DFT results

* nitrogen impurity on the Si site at an abrupt Si(001)/SiO₂ interface, 2D concentration of 1.69×10¹⁴ atoms per cm²: hybrid DFT (HSE06) (remark: another sort of site lies lower; energies inside the oxide are probably several eV too high; a lone dopant may differ; an idealized interface; this method failed its lab check) energy relative to the main interface site (in place of Si, in the interior of Si) 1.06 eV, energy relative to the main interface site (in place of Si, in the second atomic layer of Si) 0.00 eV, energy relative to the main interface site (in place of O, in the interface) -0.90 eV, energy relative to the main interface site (in place of Si, in the interior of SiO2) 12.47 eV
* Hf in place of Ni at the interface of NiSi(100) on Si(111), 1.3×10¹⁴ per cm²: hybrid DFT (HSE06) (remark: another sort of site lies lower; the contact is strongly strained; an idealized interface; the same calculation in r2SCAN failed its lab check) energy relative to the main interface site (in place of Si, in the second atomic layer of NiSi) -0.54 eV, energy relative to the main interface site (in place of Ni, in the fourth atomic layer of NiSi) 0.00 eV, energy relative to the main interface site (in place of Ni, in the interior of NiSi) 1.13 eV
* substitutional Ir on the Ni site at the NiSi(001)/Si(001) interface, 2D concentration of 1.12×10¹⁴ atoms per cm²: hybrid DFT (HSE06) (remark: the contact is strongly strained; an idealized interface; the same calculation in r2SCAN failed its lab check) energy relative to the main interface site (in place of Ni, in the third atomic layer of NiSi) 0.05 eV, energy relative to the main interface site (in place of Ni, in the fourth atomic layer of NiSi) 0.00 eV, energy relative to the main interface site (in place of Ni, in the interior of NiSi) 0.07 eV
* ScSi(010)/Si(001) interface with Ga substituted for Si, 2D concentration of 1.69×10¹⁴ atoms per cm²: DFT (r2SCAN) (remark: a lone dopant may differ; an idealized interface; this method failed its lab check) energy relative to the main interface site (in place of Si, in the interior of Si) 1.13 eV, energy relative to the main interface site (in place of Si, in the seventh atomic layer of Si) 0.83 eV, energy relative to the main interface site (in place of Si, in the third atomic layer of Si) 0.12 eV, energy relative to the main interface site (in place of Si, in the second atomic layer of Si) 0.00 eV, energy relative to the main interface site (in place of Si, in the first atomic layer of Si) 0.55 eV, energy relative to the main interface site (in place of Si, in the third atomic layer of ScSi) 0.72 eV
* Bi in place of N at the interface of AlN on GaN(0001), 2.85×10¹⁴ per cm²: hybrid DFT (HSE06) energy relative to the main interface site (in place of N, in the interior of GaN) -0.01 eV, energy relative to the main interface site (in place of N, in the fourth atomic layer of GaN) 0.00 eV, energy relative to the main interface site (in place of N, in the second atomic layer of GaN) 0.00 eV, energy relative to the main interface site (in place of N, in the interior of AlN) 1.85 eV
* interstitial lithium at the interface of Si₀.₅Ge₀.₅ grown on (111)-oriented silicon, 2D concentration of 1.95×10¹⁴ atoms per cm²: DFT (r2SCAN) (remark: the alloy is an ordered stand-in) energy relative to the main interface site (as an interstitial, in the interior of Si) 0.03 eV, energy relative to the main interface site (as an interstitial, in the interface) 0.00 eV, energy relative to the main interface site (as an interstitial, in the interior of Si0.5Ge0.5) -0.01 eV
* phosphorus replacing germanium or silicon at the interface of Si₀.₅Ge₀.₅ grown on (001)-oriented germanium, 2D concentration of 1.55×10¹⁴ atoms per cm²: DFT (r2SCAN) (remark: the alloy is an ordered stand-in) energy relative to the main interface site (in place of Ge, in the second atomic layer of Si0.5Ge0.5) 0.00 eV, energy relative to the main interface site (in place of Si, in the interior of Si0.5Ge0.5) 0.03 eV, energy relative to the main interface site (in place of Ge, in the interior of Si0.5Ge0.5) -0.06 eV
* NiGe(010)/Ge(001) interface with Al substituted for Ge, 2D concentration of 1.55×10¹⁴ atoms per cm²: DFT (r2SCAN) (remark: a lone dopant may differ; an idealized interface; this method failed its lab check) energy relative to the main interface site (in place of Ge, in the interior of NiGe) 0.17 eV
* 4H-SiC(000-1)/TiC(111) heterointerface with As atoms occupying Si sites, 2D concentration of 3.05×10¹⁴ atoms per cm²: DFT (r2SCAN) (remark: a nearly equal site gives another shift; an idealized interface; this method failed its lab check on Si and Ge) energy relative to the main interface site (in place of Si, in the interior of 4H-SiC) 0.15 eV, energy relative to the main interface site (in place of Si, in the sixth atomic layer of 4H-SiC) 0.14 eV, energy relative to the main interface site (in place of Si, in the fourth atomic layer of 4H-SiC) 0.00 eV, energy relative to the main interface site (in place of Si, in the second atomic layer of 4H-SiC) 0.03 eV
* NiSi(010)/Si(001) interface with In substituted for Si, 2D concentration of 1.69×10¹⁴ atoms per cm²: DFT (r2SCAN) (remark: an idealized interface; this method failed its lab check) energy relative to the main interface site (in place of Si, in the interior of NiSi) 0.56 eV
* Si→Ge substitution at the CoSi₂(110)/Si(110) junction interface, 2D concentration of 1.59×10¹⁴ atoms per cm²: DFT (r2SCAN) (remark: the contact is strongly strained; an idealized interface; this method failed its lab check) energy relative to the main interface site (in place of Co, in the interior of CoSi2) 0.92 eV
* As_Si substitutional defect at the Si(001)-SiO₂ interface, graded-interface model, 2D concentration of 1.69×10¹⁴ atoms per cm²: DFT (r2SCAN) (remark: a nearly equal site gives another shift; energies inside the oxide are probably several eV too high; an idealized interface; this method failed its lab check) energy relative to the main interface site (in place of O, in the interior of SiO2) 1.07 eV